Relaxed structures from a DFT study of RuCl4 adsorbed on Ru(0001) precovered with 11.8 H per nm²

They can include metastable forms and reference structures, such as a clean host or a free molecule. Learned potentials proposed many of the starting structures, and made any amorphous part.

A slab (Cl4H12Ru65), relaxed in rev-vdW-DF2 with the first 32 atoms held:
81
Lattice="10.8425 0 0 -5.4212 9.3898 0 0 0 22.5" pbc="T T F"
Ru 0 1.565 6
Ru 2.711 1.565 6
Ru 5.421 1.565 6
Ru 8.132 1.565 6
Ru -1.355 3.912 6
Ru 1.355 3.912 6
Ru 4.066 3.912 6
Ru 6.777 3.912 6
Ru -2.711 6.26 6
Ru 0 6.26 6
Ru 2.711 6.26 6
Ru 5.421 6.26 6
Ru -4.066 8.607 6
Ru -1.355 8.607 6
Ru 1.355 8.607 6
Ru 4.066 8.607 6
Ru 1.355 0.783 8.138
Ru 4.066 0.783 8.138
Ru 6.777 0.783 8.138
Ru 9.487 0.783 8.138
Ru 0 3.13 8.138
Ru 2.711 3.13 8.138
Ru 5.421 3.13 8.138
Ru 8.132 3.13 8.138
Ru -1.355 5.477 8.138
Ru 1.355 5.477 8.138
Ru 4.066 5.477 8.138
Ru 6.777 5.477 8.138
Ru -2.711 7.825 8.138
Ru 0 7.825 8.138
Ru 2.711 7.825 8.138
Ru 5.421 7.825 8.138
Ru 8.136 1.565 10.245
Ru 1.358 3.909 10.247
Ru 4.071 3.912 10.239
Ru 2.717 6.26 10.241
Ru -1.357 8.601 10.248
Ru 0.009 1.563 10.269
Ru 2.718 1.561 10.284
Ru 5.42 1.567 10.253
Ru -1.349 3.916 10.272
Ru 6.783 3.921 10.281
Ru -2.707 6.256 10.261
Ru 0.005 6.261 10.284
Ru 5.43 6.26 10.252
Ru -4.06 8.606 10.264
Ru 1.363 8.6 10.252
Ru 4.078 8.602 10.281
Ru 4.106 0.774 12.339
Ru 6.813 0.802 12.309
Ru -2.69 7.832 12.332
Ru 0.016 7.863 12.339
Ru 1.374 0.789 12.401
Ru 9.473 0.803 12.367
Ru 0.008 3.126 12.371
Ru 2.72 3.143 12.363
Ru 5.418 3.121 12.369
Ru 8.148 3.102 12.368
Ru -1.342 5.484 12.402
Ru 1.378 5.475 12.359
Ru 4.043 5.462 12.355
Ru 6.758 5.501 12.397
Ru 2.706 7.821 12.372
Ru 5.44 7.785 12.394
H 5.296 9.351 13.342
H -1.322 2.372 13.449
H 4.043 2.375 13.394
H 6.756 2.374 13.416
H 1.365 2.495 13.39
H 0.107 4.634 13.371
H 5.34 4.625 13.389
H 8.039 4.597 13.351
H 2.729 4.697 13.424
H 1.369 7.006 13.392
H 3.968 7.002 13.39
H 2.722 9.355 13.418
Cl -0.406 9.149 14.529
Cl 6.368 6.808 14.607
Ru -2.457 7.971 14.656
Cl 1.79 0.576 14.955
Cl -1.315 5.958 14.954

A slab (Cl4H12Ru65), relaxed in rev-vdW-DF2 with the first 32 atoms held:
81
Lattice="10.8425 0 0 -5.4212 9.3898 0 0 0 22.5" pbc="T T F"
Ru 0 1.565 6
Ru 2.711 1.565 6
Ru 5.421 1.565 6
Ru 8.132 1.565 6
Ru -1.355 3.912 6
Ru 1.355 3.912 6
Ru 4.066 3.912 6
Ru 6.777 3.912 6
Ru -2.711 6.26 6
Ru 0 6.26 6
Ru 2.711 6.26 6
Ru 5.421 6.26 6
Ru -4.066 8.607 6
Ru -1.355 8.607 6
Ru 1.355 8.607 6
Ru 4.066 8.607 6
Ru 1.355 0.783 8.138
Ru 4.066 0.783 8.138
Ru 6.777 0.783 8.138
Ru 9.487 0.783 8.138
Ru 0 3.13 8.138
Ru 2.711 3.13 8.138
Ru 5.421 3.13 8.138
Ru 8.132 3.13 8.138
Ru -1.355 5.477 8.138
Ru 1.355 5.477 8.138
Ru 4.066 5.477 8.138
Ru 6.777 5.477 8.138
Ru -2.711 7.825 8.138
Ru 0 7.825 8.138
Ru 2.711 7.825 8.138
Ru 5.421 7.825 8.138
Ru -1.346 3.905 10.239
Ru 4.072 3.909 10.248
Ru -1.347 8.609 10.249
Ru 1.368 8.602 10.24
Ru 0.005 1.568 10.256
Ru 2.721 1.564 10.284
Ru 5.424 1.57 10.254
Ru 8.123 1.573 10.307
Ru 1.37 3.913 10.261
Ru 6.774 3.912 10.251
Ru -2.712 6.251 10.253
Ru 0.001 6.26 10.263
Ru 2.715 6.252 10.266
Ru 5.431 6.253 10.281
Ru -4.075 8.608 10.26
Ru 4.065 8.594 10.256
Ru 0.01 3.109 12.323
Ru -1.354 5.52 12.307
Ru -0.037 7.804 12.311
Ru 2.726 7.857 12.324
Ru 1.327 0.796 12.374
Ru 4.09 0.777 12.374
Ru 6.777 0.761 12.353
Ru 9.512 0.773 12.385
Ru 2.703 3.102 12.372
Ru 5.432 3.105 12.368
Ru 8.152 3.141 12.359
Ru 1.317 5.483 12.368
Ru 6.817 5.452 12.376
Ru -2.667 7.796 12.38
Ru 5.415 7.864 12.372
Ru 4.065 5.476 12.504
H 2.651 0 13.339
H 6.744 7.096 13.346
H 8.149 0.005 13.413
H 9.497 2.327 13.406
H 1.384 2.377 13.436
H 4.078 2.387 13.416
H 6.758 2.357 13.397
H 2.718 4.675 13.363
H 5.411 4.672 13.391
H 4.062 7.04 13.4
H -5.404 9.383 13.465
H 4.035 5.491 14.116
Cl -2.626 5.009 14.519
Cl -0.23 9.138 14.528
Ru -1.337 7.025 14.551
Cl 0.712 5.848 14.696
Cl -2.99 7.974 15.79
